Calculated properties

formula, symmetry, system, theory, remark, result
pristine molybdenum (110) surface, -, "one impact of a neutral 75 eV Ar atom, incident along the normal, on a line that passes 0.87 Å from Mo at the top and 0.84 Å from Mo 2.1 Å below the top, slab at 0 K", r2SCAN molecular dynamics, "one trajectory, not a mean", "greatest depth of the Ar (below the host's highest atom, negative above it) 0.81 Å; closest approach of the projectile to any Mo atom 1.36 Å; greatest recoil energy of any of the slab's Mo atoms 23.69 eV"
α-quartz GeO2, P3121, "Al on Ge's site, charge +1, spin 1, about C2 symmetry, nucleus: O with 1 Al at 1.68 Å and 1 Ge at 1.72 Å, 2.72 Å from the atom with the most spin, mean of 2 alike", HSE06, -, principal ¹⁷O hyperfine value (smallest in size) 2.22 MHz; principal ¹⁷O hyperfine value (middle in size) -2.77 MHz; principal ¹⁷O hyperfine value (largest in size) -11.8 MHz; core-polarization part of the isotropic ¹⁷O hyperfine coupling 5.33 MHz
"WCl6* dissociation to WCl5* + Cl* over Si-precovered, Si-terminated tetragonal WSi2(112) (14.5 adatoms/nm²)", -, 1.24 nm² cell, RPBE//rev-vdW-DF2, this method puts whole depositions too far uphill; the layer rearranges into a lower form than its reference; an adsorbed state may be short-lived; the surface itself rearranges; the search may have missed a lower arrangement of the layer, reaction energy (each species adsorbed separately) -1.14 eV
gaseous W(CO)4(NMe3)⁻, -, "doublet, anion of: tetracarbonyl(trimethylamine)tungsten", ωB97X-D3(BJ), -, largest C-W-N angle 177 degrees
Ga3AlP4, P-43m, "aluminum-site rhodium (Rh_Al), an ordered alloy", r2SCAN, this charge state isn't settled, Bader charge of the Rh atom (defect charge -1) 0.03 e; Bader charge of the Rh atom (defect charge -2) -0.10 e
outward diffusion of C at the Al-terminated θ-CuAl2(001) surface, -, "1.4 C atoms/nm², from its most stable site 2.15 to 5 Å deep to that up to 2.15 Å deep", rev-vdW-DF2, not checked against measurements, overall barrier (without zero-point energy) 0.55 eV; zero-point correction to the barrier -0.03 eV; rate prefactor (300 °C) 7.2e+12 s⁻¹
monoclinic Ga2O3, -, "carbon-hydrogen pair (C_O–H_i), on the O site with 3 Ga neighbours at a mean 1.91 Å, net spin 0 μB at charge +1 and 1 μB at charge 0, in a metastable form at charge +1", HSE06, a lower electronic state was found; one charge is never the lowest (negative U); from an extrapolated curve; such values missed their lab check, "relaxation energy (charge 0, from the geometry of charge +1) 3.59 eV"
"GaAs(110), with one OH on each top Ga and one H on each top As", -, "reaction O-H* + WF6 → O-WF5* + HF (first ligand exchange), 1.35 nm² cell", HSE06-D3(BJ)//r2SCAN+rVV10, not checked against measurements, "adsorption energy before reaction (negative if bound) -1.08 eV; reaction energy (from the separated reactants to the separated products) -1.00 eV; reaction energy (from the separated reactants to the adsorbed products, before desorption) -1.71 eV; desorption energy of the gaseous product 0.70 eV"
"Pca2₁ Hf0.75Zr0.25O2 with 6.25% Ca on cation sites, compensated by vacancies on 3.12% of O sites", -, "stress-free, one quasi-random Hf23Zr7Ca2O62 cell", LDA, not checked against measurements, computed band gap (counting any defect levels) 3.49 eV
freestanding (101)-oriented tetragonal ZrO2 (P42/nmc) thin film with a thickness of 6 cation layers, -, "indexed on a 3.6 × 3.6 × 5.2 Å cell, with 2 H2O taken up on each face, doped with 2 La for Zr and 1 O vacancy per 45 Å² cell, dopants in the middle layers", PBEsol on r2SCAN+rVV10 geometries, not checked against measurements, solution energy (taking up hexagonal La2O3 and giving off monoclinic ZrO2) -0.003 eV per La
gaseous WCl5(NHtBu)⁺, -, "doublet, cation of: (tert-butylamido)pentachlorotungsten", ωB97X-D3(BJ), the ion is at best metastable, largest Cl-W-N angle 174 degrees
diamond cubic Si, Fd-3m, "Au on Si's site next to Se on Si's site, charge 0, spin 1/2, about Cs symmetry, nucleus: Si with 4 Si at 2.36 to 2.37 Å, 5.9 Å from the atom with the most spin, mean of 2 alike", r2SCAN on HSE06 geometries, sensitive to the k-mesh; the isotropic part lacks core polarization, isotropic ²⁹Si hyperfine coupling a -35.5 MHz; axial ²⁹Si hyperfine coupling b (A∥ = a + 2b) -4.45 MHz